Simulation summary

aluminum nitride (AlN), C-on-N substitution (C_{N}), net magnetization 1 μB (q = 0), 0 μB (q = -1)
functional: DD-r2SCAN
remark: this level is far from its measurements; such values missed their lab check
reorganization energy in charge state 0, from the optimized geometry of charge state -1: 0.81 eV
dimensionless Huang–Rhys coupling constant S for the defect relaxing in charge state 0 from its charge -1 geometry: 12
effective harmonic phonon energy of the q = 0 potential energy curve in the 0/-1 configuration coordinate diagram: 62 meV
reorganization energy in charge state -1, from the optimized geometry of charge state 0: 0.87 eV
dimensionless Huang–Rhys coupling constant S for the defect relaxing in charge state -1 from its charge 0 geometry: 12
effective harmonic phonon energy of the q = -1 potential energy curve in the 0/-1 configuration coordinate diagram: 67 meV

silicon (Si), Sb–N defect pair (Sb_{Si}–Nᵢ), net magnetization 1 μB (q = +1), 0 μB (q = 0)
functional: HSE06
remark: such values missed their lab check
reorganization energy in charge state +1, from the optimized geometry of charge state 0: 0.40 eV
dimensionless Huang–Rhys coupling constant S for the defect relaxing in charge state +1 from its charge 0 geometry: 32
effective harmonic phonon energy of the q = +1 potential energy curve in the +1/0 configuration coordinate diagram: 12 meV
reorganization energy in charge state 0, from the optimized geometry of charge state +1: 0.48 eV
dimensionless Huang–Rhys coupling constant S for the defect relaxing in charge state 0 from its charge +1 geometry: 21
effective harmonic phonon energy of the q = 0 potential energy curve in the +1/0 configuration coordinate diagram: 23 meV